Computed values

| crystal | space group | functional | mean distance from the Ga site to its 4 nearest neighbours [Å] |
|---|---|---|---|
| Ga2Se3S2 | Cm | r²SCAN+D3(BJ) | 2.381 |
| GaSb2Se | C2/m | PBEsol | 2.551 |
| Sr2CaGa2As4 | C2/m | r2SCAN | 2.540 |
| RbGaP | C2/m | r2SCAN | 2.536 |